compound; space group; system; functional; remark; result; measured
Al₂GaNP₂; Imm2; -; r2SCAN; -; cell volume per atom 16.8 Å³ per atom; -
Lu₆O₁₂Ru; R3̄; -; HSE12s; -; max. atomic spin moment m_s 1.881 Bohr magnetons; -
FePd₆Zn₅; C2/m; neutral helium in an interstitial position, supercell size: 24 atoms, reference: pure elements; PET-OMat-S (machine-learned potential); -; formation energy 4.28 eV; -
(010) CdSe₂Te₂Zn₃ surface; Cm; 6.3 Å thick film; HISS; doubtful: it includes the strain energy of another functional's geometry; surface energy per unit area 0.31 J/m2; -
C₆Cr₂₃; Fm3̄m; -; TM; doubtful: it includes the strain energy of another functional's geometry; ΔE_f -0.09 eV/atom; formation enthalpy = -328.4 kJ/mol (cubic, 298 K)
(0001) AlMg₂Pd surface; P6₃/mmc; 17.2 Å thick film; rev-vdW-DF2; doubtful: it includes the strain energy of another functional's geometry; surface energy per unit area 0.92 J/m2; -
Ba₃Sn₂SrTe₆; P1; -; HSE06; doubtful: the cells may differ in a second way, such as a distortion that only some of them made, so their differences needn't come from the stated change; mixing energy relative to Ba₂SnTe₃ and Sr₂SnTe₃ in the C2/c structure 2.022 meV/atom; -
(110) AlCu₂Mn Heusler alloy surface; -; 6.2 Å thick film; PBEsol; -; magnetic moment 0.92 μ_B/atom; -